DFT results

Calculations on the reaction Ru(Cp)* + O* → Ru(cyclo[CCHCHCHCH])* + OH* on Ru(0001) with rev-vdW-DF2 (remark: this method puts whole depositions too far uphill) yield an energy change of the surface reaction, each species adsorbed on its own of 0.55 eV.
With r2SCAN+rVV10, we obtain for the reaction MoOCl4 → MoOCl3* + Cl* (dissociative adsorption) on clean (110) surface of Mo (1.12 nm² slab cell) (remark: not checked against measurements) an energy change on going from the separated reactants to the product of -6.57 eV.